DFT results

Formula & Space group & System & Functional & Remark & Workfunction [eV] & experiment \\
\hline
Ti5IrGa2 & I4/mmm & (100) surface, 4.5 Å film & HSE06 & - & 4.67 & - \\
(001) bcc Ta surface & - & 8.2 Å film & HSE06 & - & 3.73 & work function = 4.15 eV (single crystal, (001) face) \\
(110) monoclinic Y-Fe-Ga compound Y$_8$FeGa$_2$ surface & C2/m & 9.5 Å film & r2SCAN+rVV10 & - & 3.20 & - \\
(100) tetragonal Ti-Pd-Ni-Au compound TiPdNiAu surface & I$\bar{4}$m2 & 11.5 Å film & r2SCAN & - & 4.49 & - \\
(110) tetragonal Cr-Ni-Zn compound CrNi$_5$Zn$_4$ surface & P4/mmm & 7.3 Å film & r2SCAN+rVV10 & - & 4.72 & - \\
(11$\bar{2}$0) hexagonal Ir-Co-Ni compound IrCo$_2$Ni surface & P$\bar{6}$m2 & 6.5 Å film & r2SCAN+rVV10 & - & 4.58 & - \\
Nb-Au compound Nb$_3$Au$_2$ & - & (110) slab, about 10 Å thick & PBEsol & - & 4.73 & - \\
La6AgIn5 & Cmmm & (100) surface, 8.2 Å film & PBEsol & - & 3.35 & - \\
(100) tetragonal Rh-In compound Rh$_3$In surface & I4/mmm & 5.9 Å film & HSE06 & - & 4.79 & - \\
(100) CrB-type ScGa surface & - & 15.8 Å film & HSE06 & - & 3.80 & - \\
Ti6N5 & C2/m & (110) surface, 8.5 Å film & HISS & - & 3.11 & - \\
V4MoIr5 & P4/mmm & (110) surface, 5.8 Å film & r2SCAN+SOC & - & 4.85 & - \\
(101) tetragonal hafnium tantalum nitride Hf$_4$TaN$_4$ surface & I4/m & 11.4 Å film & N12 & - & 3.05 & - \\
(11$\bar{2}$0) rhombohedral Fe-Co-Ni compound Fe$_3$CoNi surface & R3m & 4.9 Å film & r2SCAN & not the ground state & 4.16 & - \\
(101) tetragonal Zr-Sn compound Zr$_2$Sn surface & I4/mcm & 8.7 Å film & HISS & - & 3.57 & - \\
BaSr2Cu & R-3m & (11-20) surface, 6.5 Å film & r2SCAN+SOC & - & 2.52 & - \\